| Compound | Space group | Theory | Modulus of rigidity [GPa] | E [GPa] | expt. |
|---|---|---|---|---|---|
| bcc columbium | - | DFT-PBE | 28 | 79 | shear modulus = 38 GPa (annealed), Young's modulus = 100 GPa (bcc, 293 K) |
| NbPtGe | Pnma | DFT-PBE | 52.7 | 145 | - |